Within HSE06 hybrid DFT, ordered ZnAl₁.₅In₀.₅SiN₄ [C2] is found to have an E_mix (ref. ZnAl₂SiN₄ and ZnIn₂SiN₄, both I4̄2m) of 15.31 meV atom⁻¹.
The (100) surface plane of avogadrite (potassium tetrafluoroborate) [Pnma] (13.0 Å slab) was studied in r2SCAN+rVV10, where its VBM depth below vacuum equals 8.41 eV.
Within r2SCAN0, a neutral O interstitial in NaRaIrH6 [F-43m] (36-atom cell) is found to have a calculated largest Eg near the Fermi energy of 1.635 eV, a calculated energy gap between occupied and unoccupied states of 1.101 eV, a net magnetic moment of the simulation cell (spin only) of 2 μ_B and a highest spin magnetic moment among all atomic sites of 1.397 μ_B.
Co₈LiZn₃Ge₄ [I4/mmm] was studied in r2SCAN meta-GGA, where its heat of formation equals 0.03 eV atom⁻¹.
Within r2SCAN meta-GGA, neutral In on the Ni site (site 4 of 4) in Ni₉In₂Sb [P4/mmm] (relative to the pure elements, supercell of 48 atoms) is found to have an energy of formation of 0.94 eV.
LaYCu₂Hf₄N₈ [Amm2] was studied in HSE06 hybrid DFT, where its GH equals 125.3 GPa, its aggregate Young's modulus Y (VRH) equals 312.5 GPa, its E_mix (ref. LaCuHf₂N₄ and YCuHf₂N₄, both Cmcm) equals 3.597 meV atom⁻¹, its polycrystalline Poisson's ratio ν (Hill average) equals 0.247, its aggregate compressional wave velocity VP equals 6.125 km/s and its aggregate shear-wave velocity VS equals 3.549 km/s.
Within HSE06 hybrid DFT, the neutral S vacancy in ordered YTe₀.₅S₀.₅ [P6₃/mmc] (32 atoms/cell) is found to have an electronic DOS in a window of about ±0.4 eV centered on the Fermi energy of 0.358 states/eV per atom.
Within v2-sregTM, the Sn₃Te (110) surface [P4/mmm] (6.1 Å slab) is found to have an electron work function of 4.52 eV.
Within HSE06 hybrid DFT, the neutral Se vacancy (site 3 of 5) in a sheet of ordered Hf₀.₆Zr₀.₄Se₂ (30 atoms/cell) (remark: doubtful) is found to have an electron work function of 4.69 eV.
Within r2SCAN meta-GGA, substitutional S on the O site (site 3 of 4) in V₂TiMoO₈ [Cmm2] (1/16 substitution) is found to have a substitution energy E_sub of 4.27 eV.
Within r2SCAN meta-GGA, the (110) surface of In2PAs [P4/mmm] (13.9 Å film) is found to have an average nearest-neighbor distance ⟨dNN⟩ of 2.739 angstrom, a film thickness (nucleus to nucleus) of 11.48 angstrom and a closest atom–atom distance of 2.672 angstrom.
Within OFR2, Bi2Sb2SeTe5 [Imm2] is found to have an electronic DOS in a window of about ±0.4 eV centered on the Fermi energy of 0.576 states/eV per atom.
Within PET-OMat-S (machine-learned potential), the (112̄0) surface plane of dihafnium sulfide (Hf₂S) [P3̄m1] (8.5 Å slab) is found to have a γ_surf of 1.66 J/m2.
A neutral Cu interstitial in AsNbO4 [P-1] (36-atom cell) was studied in DD-r2SCANH, where its calculated largest Eg near the Fermi energy equals 2.647 eV, its calculated energy gap between occupied and unoccupied states equals 0.569 eV, its net magnetic moment of the simulation cell (spin only) equals 1 μ_B and its highest spin magnetic moment among all atomic sites equals 0.220 μ_B.
The neutral Ti vacancy in ordered TiTa₀.₅Nb₀.₅C₂ [I4/mmm] (32 atoms/cell) was studied in r2SCAN-L, where its electronic DOS in a window of about ±0.4 eV centered on the Fermi energy equals 0.277 states/eV per atom.
Within r2SCAN meta-GGA, a neutral Cu interstitial in SrAs₂S₄ [P1] (35 atoms/cell) is found to have a maximum change in position of a host atom of 0.520 angstrom.
Within DFT (PBEsol), neutral Mn on the Cr site in CrMn₂InN [Cmmm] (30 atoms/cell) (remark: doubtful) is found to have an electronic DOS in a window of about ±0.4 eV centered on the Fermi energy of 0.860 states/eV per atom, a spin polarization near EF of -1.79 %, a net magnetic moment of the simulation cell (spin only) of 1.849 μ_B and a highest spin magnetic moment among all atomic sites of 1.869 μ_B.
the CrMoCN (112̄0) surface [P3m1] (7.0 Å slab) was studied in HSE06 hybrid DFT (remark: doubtful: it includes the strain energy of another functional's geometry), where its γ_surf equals 3.09 J/m2.
Within PET-OMAD-S (machine-learned potential), MgCu2SiS4 [I-42m] is found to have a heat of formation of -0.75 eV atom⁻¹.
Within DFT (PBEsol), Mg₈PSe₇ [Imma] (middle impurity pair) is found to have a net magnetic moment of the simulation cell (spin only) of 2 μ_B, a highest spin magnetic moment among all atomic sites of 0.439 μ_B and a pair binding energy (negative = bound) of -0.043 eV.
Within HSE06 hybrid DFT, the NiHfAs₂ (001) surface [Pnma] (6.5 Å slab) is found to have an electron work function of 4.97 eV.
the Fe₃As (0001) surface [P6₃/mmc] (6.3 Å slab) was studied in PBEsol+DMFT, where its max. long-lived d moment (PM state) equals 2.345 μ_B and its largest equal-time local magnetic moment of any d shell equals 2.637 μ_B.
Within PET-OMAD-S+D3(BJ) (machine-learned potential), a 2D sheet of Nb₃TeCl₇ [P3̄m1] (1-layer) is found to have a cleavage energy of 0.43 J/m2.
Within EAM (force field), Fe9PtPd2 [P-3m1] is found to have a bulk elastic modulus of 145 GPa.
Neutral Sc on the Sn site in Sc₃SnCN [P3̄m1] (36 atoms/cell) was studied in optB88-vdW (remark: doubtful: the average over energy may be far from the value at the Fermi level itself, and can even change the other way), where its electronic DOS in a window of about ±0.4 eV centered on the Fermi energy equals 0.431 states/eV per atom.
Within r2SCAN meta-GGA, the AgIn₂AsSe₂ (100) surface [I4̄m2] (4.3 Å slab) is found to have a γ_surf of 0.38 J/m2.
Within DFT (PBEsol), the Hf₂RuAl₃ (101̄0) surface [P6₃/mmc] (13.6 Å slab) is found to have an electron work function of 3.84 eV.
Within HSE06+D3(BJ), neutral Hf on the Zr site in ordered Hf₀.₅Zr₀.₅SeTe [P3̄m1] (relative to the pure elements, supercell of 48 atoms) (remark: doubtful: it includes the strain energy of another functional's geometry) is found to have an energy of formation of 0.12 eV.
Substitutional Bi on the Mo site (site 2 of 2) in WMo₂VSe₈ [P3m1] (1/6 substitution) was studied in PBEsol+DMFT, where its max. long-lived d moment (PM state) equals 0.642 μ_B and its largest equal-time local magnetic moment of any d shell equals 1.894 μ_B.
A neutral W vacancy (site 1 of 3) in TaW3Mo3N7 [Cm] (42-atom cell) was studied in r2SCAN+D3(BJ)-ATM, where its electronic DOS in a window of about ±0.4 eV centered on the Fermi energy equals 0.389 states/eV per atom.
Within DFT (PBEsol), the (110) surface plane of titanium monoselenide (TiSe) [Pnma] (6.0 Å slab) is found to have an electronic DOS in a window of about ±0.2 eV centered on the Fermi energy of 0.854 states/eV per atom.
the CuAl₄ (101̄1) surface [R3̄m] (9.7 Å slab) was studied in HSE06 hybrid DFT, where its calculated energy band gap equals 0.00 eV.